DFT results

We ran r2SCAN on a substitutional platinum impurity (Pt_C) in C (Fd3̄m) (net magnetization 2 μB (q = 0), 3 μB (q = -1), metastable geometry for q = 0) and found that its mass-weighted atomic displacement between the relaxed 0 and -1 charge states is 1.10 amu^½ Å and its maximum displacement of any atom between the q = 0 and q = -1 geometries is 0.09 Å.
When C on Al's site in wurtzite AlN (P63mc) (net spin 0 μB at charge -1 and 1 μB at charge -2, in a metastable form at charge -1) is calculated with HISS (remark: it has rearranged away from the named sites; one charge is never the lowest (negative U)), the mass-weighted atomic displacement between the relaxed -1 and -2 charge states is 4.81 amu^½ Å and the maximum displacement of any atom between the q = -1 and q = -2 geometries is 0.93 Å.
We ran HSE06 on interstitial H in the Si₂N₂O/Si(001) interface region (0.5 Å into Si, measured from interface 1, 1 Si bonds (q = +1), 1 Si bonds (q = -1)) (remark: one site in one model; a metastable level; not converged with the cell's size; this method missed its lab check; includes rebonding) and found that its ΔQ between the relaxed geometries of charge states 0 and -1 is 8.3 amu^½ Å.
When the magnesium–vacancy complex (Mg_Si–V_O) in α-quartz SiO₂ (P3₂21) (net magnetization 0 μB (q = 0), 1 μB (q = -1), metastable geometry for q = -1) is calculated with r2SCAN, the mass-weighted atomic displacement between the relaxed 0 and -1 charge states is 10.36 amu^½ Å and the maximum displacement of any atom between the q = 0 and q = -1 geometries is 1.02 Å.
When substitutional platinum on the indium site (Pt_In) in InP (total magnetization (μB): 3 for q = 0, 2 for q = -1) is calculated with r2SCAN (remark: the spin is unsure), the mass-weighted atomic displacement between the relaxed 0 and -1 charge states is 3.11 amu^½ Å and the maximum displacement of any atom between the q = 0 and q = -1 geometries is 0.13 Å.
When In on Si's site near the interface of amorphous SiO2 on amorphous InGaZnO4 (model 2) (0.3 Å into the amorphous SiO2 from interface 1, at a site bonded to 4 O) is calculated with HSE06 (remark: one site in one model; includes a wider rearrangement of the stack; involves a charge at which the stack's own anions bond to each other; not converged with the cell's size; this method missed its lab check; includes rebonding), the ΔQ between the relaxed geometries of charge states +1 and 0 is 14.2 amu^½ Å.
When the phosphorus–vacancy complex (P_Si–V_Si) in zinc-blende SiGe (ordered compound, not a random alloy, M_tot(q = -1) = 2 μB, M_tot(q = -2) = 1 μB) is calculated with HSE06 (remark: the same atoms are lower as another defect; the spin is unsure), the mass-weighted atomic displacement between the relaxed -1 and -2 charge states is 3.31 amu^½ Å and the maximum displacement of any atom between the q = -1 and q = -2 geometries is 0.19 Å.
When Ga on Zr's site in monoclinic ZrO2 (P21/c) (net spin 1 μB at charge 0 and 0 μB at charge -1) is calculated with HISS (remark: the same atoms are lower as another defect), the mass-weighted atomic displacement between the relaxed 0 and -1 charge states is 3.50 amu^½ Å and the maximum displacement of any atom between the q = 0 and q = -1 geometries is 0.31 Å.